According to RPBE//r²SCAN+rVV10, the reaction WCl5 → WCl4* + Cl* (dissociative adsorption) on bare α-Al2O3(0001) (A_cell = 1.37 nm²) (remark: not checked against measurements) has a ΔE from reactants at infinite separation to product of -1.36 eV and an E_product − E_separated reactants at the lowest-energy site found of -1.70 eV. At the r²SCAN ΔSCF on r²SCAN+rVV10 geometries level, a C atom (bonded to H and 2 C; one of 2 alike) of intact adsorbed ScCp3 on bare Cu(111) (coverage 1.14 per nm²) (remark: not checked against measurements; partly dissociated, with a bond stretched by over 18%) shows a core-level C 1s binding-energy shift (relative to C bonded to H, 2 C and Sc in gaseous ScCp3, after adding the adsorbate-free surface's work function) of -0.53 eV, an initial-state part of the C 1s shift (relative to C bonded to H, 2 C and Sc in gaseous ScCp3, after adding the adsorbate-free surface's work function) of 1.85 eV and a final-state (screening) part of the C 1s shift (relative to C bonded to H, 2 C and Sc in gaseous ScCp3, after adding the adsorbate-free surface's work function) of -2.38 eV. According to r²SCAN+rVV10//rev-vdW-DF2, the step CH3OH* → CH3O* + H* on TMM-precovered Ru(10-15) (2.2 TMM/nm²) (1.35 nm² cell, tmm: trimethylenemethane) (remark: not checked against measurements; the layer rearranges into a lower form than its reference; the layer has a lower arrangement that the search missed; the search may have missed a lower arrangement of the layer) has a reaction energy relative to isolated adsorbed species, without coadsorbate interactions of -0.98 eV. At the DFT (r2SCAN) level, GaAs in F-43m (under a constant hydrostatic pressure of 8 GPa, in tension along [100], other stresses relaxed, stress and strain counted from the hydrostatic state) (remark: past the first instability in r2SCAN) shows a separation of the gallium–arsenic neighbours most extended by the load at 25% applied tensile strain of 2.507 Å. At the DFT (PBEsol) level, the band of the skeletal bend at CH bonded to two C and Ru (mixed with the bend of CH bonded to two C and Ru; skeletal bend at Ru bonded to five C and two O; one mode per cell) at the reacting site before the step O-H* + O-Ru(C5H5)* → (O)2Ru* + CpH (earlier: RuCp2 binds at O-H and loses Cp as CpH) on amorphous SiO2 surface model (OH coverage = 4.1 nm⁻²) (1.5 nm² per periodic cell) (remark: not checked against measurements; one small patch, and a learned potential made the glass; rough, from few k-points) shows an absolute IR intensity A per cell (E ∥ surface, both directions summed) of 3.0 km/mol. According to DFT (r2SCAN), a Ga atom (bonded to 5 O; to 6 O without the defect; 2.34 Å from the defect) at an O vacancy (charge +2; the missing O was bonded to 3 Ga; nearest metals Ga at 1.6 Å, Ga at 2.3 Å, Ga at 3.0 Å, Ga at 3.2 Å and Ga at 3.3 Å) in amorphous multicomponent oxide with In, Ga and Zn cations in a mole ratio of 1:4:1 (remark: not checked against measurements; a learned potential made the glass; includes a lasting rearrangement of the glass; without the cell's charged background, about 0.2 eV higher per unit of positive charge; with the core hole its sign may differ) has a Ga 1s binding energy shift in the initial-state approximation, relative to the Ga mean in the pristine film of -0.20 eV and a Ga 1s BE shift (initial state only, same atom, defective minus pristine) of 0.35 eV. According to RPBE//rev-vdW-DF2, CH3C(CH2)CH3 adsorbed on Si-terminated Mo3Si(110) precovered with 14.8 Si per nm² (1.35 nm² cell) (remark: the same calculation in rev-vdW-DF2 missed its lab check on clean surfaces; the surface itself rearranges; the layer rearranges into a higher form than its reference, and a lower one may exist; an adsorbed state may be short-lived; the layer has a lower arrangement that the search missed; it binds differently on the clean surface) has a coverage-induced change in adsorption energy from the clean surface (positive if weaker) of -0.71 eV. According to HSE06-D3//r²SCAN+rVV10, SiH3 on 1 ML H-capped Si(111) (one H atop each top Si) (molecular adsorption, coverage 0.87 nm⁻²) (remark: not checked against measurements; at best metastable, as a reacted form is lower in r2SCAN+rVV10) has a binding energy to the surface (negative if bound) of -0.37 eV. At the LAK on r²SCAN geometries level, an In atom (bonded to 5 O; to 6 O without the defect; 2.66 Å from the defect) at an O vacancy (charge 0; the missing O was bonded to 2 In, 1 Ga and 1 Zn; nearest metals Zn at 1.5 Å, Ga at 1.6 Å, In at 2.7 Å, In at 2.7 Å and Zn at 3.2 Å) in amorphous In-Ga-Zn oxide (In:Ga:Zn = 2:1:2) (remark: such values missed their lab check, which had only other elements; a learned potential made the glass) shows a QCC C_Q for In-115 of -328 MHz. According to r²SCAN+rVV10, a C atom (bonded to N and 2 C, and to La of the surface) of intact adsorbed aniline on bare hexagonal La2O3(0001) (coverage 0.83 per nm²) has a bond distance R(C–N) of 1.38 Å, a C–C bond length of 1.41 Å, a C–La(surf) bond length of 3.18 Å and a height h above the top non-H atom of the adsorbate-free slab of 2.3 Å. According to DFT (r2SCAN), the Σ9 (221) symmetric tilt boundary about [1-10] in fcc Ag, with Ga on an Ag site (80-site bicrystal, 5.8 Å wide at its narrowest, GBs every 14 Å, one Ga atom per 0.51 nm² of GB, strained along the GB normal at 0 K with lateral lattice constants fixed, ε = 0 at the pristine bicrystal length, positive = tensile) (remark: not fully relaxed; a rearranged structure's, as it has already given way in part) has a normal stress σn (ε = 18%) of 5.4 GPa. According to TASK on r²SCAN geometries, InSb (F-43m) with Se on 6.25% of the Sb sites (9.0×10²⁰ cm⁻³) (periodic array of neutral dopants, at the undoped r2SCAN+rVV10 lattice, no spin-orbit coupling) (remark: not checked against measurements) has a rigid-band Fermi level above the CBM of the pristine host at the same electron density of 1.122 eV and a Fermi-level DOS of the undoped crystal in the rigid-band approximation (RBA) at the same electron density n of 4.5e+21 per eV per cm³.